Computed values

When the gas-phase ion-pair dissociation e⁻ + ReOCl2 → ReCl2⁺ + O⁻ + e⁻ is calculated with B2GP-PLYP-D3(BJ)//ωB97X-D3(BJ) (remark: not checked against measurements), the thermodynamic threshold (T = 0 K) is 14.25 eV.
When the gas-phase dissociative electron attachment e⁻ + Si(OH)(OMe)2 → Si(OMe)2 + OH⁻ is calculated with PBE0-D3(BJ)//ωB97X-D3(BJ) (remark: not checked against measurements), the thermodynamic threshold (T = 0 K) is 1.82 eV.
When dissociative electron attachment to gas-phase Bi(SiH3)2 forming SiH3⁻ and Bi(SiH3) is calculated with r2SCAN-D4//ωB97X-D3(BJ) (remark: not checked against measurements), the thermodynamic threshold (T = 0 K) is 0.59 eV.
We ran ωB97M-V//ωB97X-D3(BJ) on the gas-phase EI fragmentation LaCl3(C2H4) + e⁻ → [LaCl2(C2H4)]⁺ + Cl + 2e⁻ (remark: not checked against measurements) and found that its thermodynamic threshold (T = 0 K) is 10.92 eV.
We ran r2SCAN-D4//ωB97X-D3(BJ) on the gas-phase dissociative electron attachment e⁻ + Ge(vinyl)3 → Ge(vinyl)2 + C2H3⁻ (remark: not checked against measurements) and found that its thermodynamic threshold (T = 0 K) is 1.87 eV.
When the gas-phase EI fragmentation MoS2 + e⁻ → [MoS]⁺ + S + 2e⁻ is calculated with r2SCAN-D4//ωB97X-D3(BJ) (remark: not checked against measurements), the thermodynamic threshold (T = 0 K) is 12.22 eV.
When the gas-phase dissociative ionization e⁻ + SbCl2(NHMe) → SbCl(NHMe) + Cl⁺ + 2 e⁻ is calculated with B2GP-PLYP-D3(BJ)//ωB97X-D3(BJ) (remark: not checked against measurements), the thermodynamic threshold (T = 0 K) is 16.36 eV.
We ran CCSD(T)//ωB97X-D3(BJ) on the gas-phase dissociative electron attachment e⁻ + BiPh → Bi + Ph⁻ (remark: not checked against measurements) and found that its thermodynamic threshold (T = 0 K) is 1.06 eV.
We ran ωB97M-V//ωB97X-D3(BJ) on the gas-phase ion-pair formation e⁻ + As(iPr)Cl2 → AsCl2⁻ + iPr⁺ + e⁻ (remark: not checked against measurements; a ground state's spin is unsure) and found that its thermodynamic threshold (T = 0 K) is 7.98 eV.
We ran PBE0-D3(BJ)//ωB97X-D3(BJ) on the gas-phase dissociative ionization e⁻ + SiCpCl → SiCl + Cp⁺ + 2 e⁻ (remark: not checked against measurements) and found that its thermodynamic threshold (T = 0 K) is 11.44 eV.
When the gas-phase dissociative ionization e⁻ + AlCpH → AlCp⁺ + H + 2 e⁻ is calculated with B2GP-PLYP-D3(BJ)//ωB97X-D3(BJ) (remark: not checked against measurements), the thermodynamic threshold (T = 0 K) is 8.67 eV.
When the gas-phase dissociative electron attachment e⁻ + Pd(allyl)(NH2) → Pd(allyl)⁻ (rearranged) + NH2 is calculated with PBE0-D3(BJ)//ωB97X-D3(BJ) (remark: not checked against measurements), the thermodynamic threshold (T = 0 K) is 1.94 eV.
When the gas-phase dissociative electron attachment e⁻ + SnMe3(NHMe) → SnMe3 + NHMe⁻ is calculated with B2GP-PLYP-D3(BJ)//ωB97X-D3(BJ) (remark: not checked against measurements), the thermodynamic threshold (T = 0 K) is 2.61 eV.
When the gas-phase dissociative ionization e⁻ + CuCp(OH2) → CuCp⁺ + H2O + 2 e⁻ is calculated with PBE0-D3(BJ)//ωB97X-D3(BJ) (remark: not checked against measurements), the thermodynamic threshold (T = 0 K) is 8.28 eV.
We ran ωB97M-V//ωB97X-D3(BJ) on the gas-phase ion-pair formation e⁻ + GaF3(CO) → GaF2(CO)⁺ + F⁻ + e⁻ (remark: not checked against measurements) and found that its thermodynamic threshold (T = 0 K) is 10.18 eV.
When the gas-phase dissociative electron attachment e⁻ + Si(NMe2)(OMe)2 → Si(OMe)2 + NMe2⁻ is calculated with ωB97M-V//ωB97X-D3(BJ) (remark: not checked against measurements), the thermodynamic threshold (T = 0 K) is 1.30 eV.
We ran ωB97M-V//ωB97X-D3(BJ) on the gas-phase dissociative ionization e⁻ + Mo(NtBu)H → MoH⁺ + NtBu + 2 e⁻ (remark: not checked against measurements; unsure, as CCSD(T) disagrees) and found that its thermodynamic threshold (T = 0 K) is 11.46 eV.
We ran CCSD(T)//ωB97X-D3(BJ) on the gas-phase EI fragmentation OsOCl + e⁻ → [OsCl]⁺ + O + 2e⁻ (remark: not checked against measurements; a large triples correction) and found that its thermodynamic threshold (T = 0 K) is 14.71 eV.
We ran r2SCAN-D4//ωB97X-D3(BJ) on the gas-phase EI fragmentation PFCl + e⁻ → [PCl]⁺ + F + 2e⁻ (remark: not checked against measurements) and found that its thermodynamic threshold (T = 0 K) is 14.15 eV.
We ran r2SCAN-D4//ωB97X-D3(BJ) on electron ionization of gaseous Ti(SiH3)Cl3 with neutral loss of TiCl3 to leave SiH3⁺ and 2 free electrons (remark: not checked against measurements) and found that its thermodynamic threshold (T = 0 K) is 10.06 eV.
When the gas-phase ion-pair dissociation e⁻ + NHBr → NH⁺ + Br⁻ + e⁻ is calculated with r2SCAN-D4//ωB97X-D3(BJ) (remark: not checked against measurements; a ground state's spin is unsure), the thermodynamic threshold (T = 0 K) is 12.60 eV.
When the gas-phase dissociative ionization e⁻ + GeMe(OMe)3 → GeMe(OMe)2⁺ + OCH3 + 2 e⁻ is calculated with ωB97M-V//ωB97X-D3(BJ) (remark: not checked against measurements), the thermodynamic threshold (T = 0 K) is 10.49 eV.
When the gas-phase dissociative electron attachment e⁻ + AsOBr3 → AsOBr2 + Br⁻ is calculated with PBE0-D3(BJ)//ωB97X-D3(BJ) (remark: not checked against measurements), the thermodynamic threshold (T = 0 K) is -1.07 eV.
We ran ωB97M-V//ωB97X-D3(BJ) on the gas-phase dissociative electron attachment e⁻ + Mg(OH)(OEt) → Mg(OEt) + OH⁻ (remark: not checked against measurements) and found that its thermodynamic threshold (T = 0 K) is 2.98 eV.
We ran r2SCAN-D4//ωB97X-D3(BJ) on the gas-phase dissociative ionization e⁻ + MgH → Mg⁺ + H + 2 e⁻ (remark: not checked against measurements) and found that its thermodynamic threshold (T = 0 K) is 8.90 eV.
We ran ωB97M-V//ωB97X-D3(BJ) on the gas-phase dissociative electron attachment e⁻ + Co(MeCp)(CO)2 → Co(CO)2⁻ + MeCp (remark: not checked against measurements; the double hybrid and the other functionals disagree; a ground state's spin is unsure; spin-contaminated) and found that its thermodynamic threshold (T = 0 K) is 2.62 eV.
When the gas-phase dissociative electron attachment e⁻ + SiCl3(OSiMe3) → SiCl2(OSiMe3) + Cl⁻ is calculated with r2SCAN-D4//ωB97X-D3(BJ) (remark: not checked against measurements), the thermodynamic threshold (T = 0 K) is 1.13 eV.
We ran B2GP-PLYP-D3(BJ)//ωB97X-D3(BJ) on the gas-phase ion-pair formation e⁻ + Zn(OH)(acac) → Zn(acac)⁺ + OH⁻ + e⁻ (acac: acetylacetonato) (remark: not checked against measurements) and found that its thermodynamic threshold (T = 0 K) is 9.25 eV.
We ran B2GP-PLYP-D3(BJ)//ωB97X-D3(BJ) on the process GeH2(NH2)(g) + e⁻ → GeH(NH2)(g) + H⁺(g) + 2e⁻ (remark: not checked against measurements) and found that its thermodynamic threshold (T = 0 K) is 15.22 eV.
We ran CCSD(T)//ωB97X-D3(BJ) on the gas-phase dissociative ionization e⁻ + NCl2 → NCl⁺ + Cl + 2 e⁻ (remark: not checked against measurements) and found that its thermodynamic threshold (T = 0 K) is 12.65 eV.
We ran B2GP-PLYP-D3(BJ)//ωB97X-D3(BJ) on the gas-phase dissociative electron attachment e⁻ + HCOOMe → OCH3 + HCO⁻ (parent molecule: methyl formate) (remark: not checked against measurements) and found that its thermodynamic threshold (T = 0 K) is 3.98 eV.
When the reaction (CF3CO)2O(g) + e⁻ → CF3C(O)OC(O)CF2(g) + F⁻(g) (parent molecule: trifluoroacetic anhydride) is calculated with PBE0-D3(BJ)//ωB97X-D3(BJ) (remark: not checked against measurements), the thermodynamic threshold (T = 0 K) is 1.44 eV.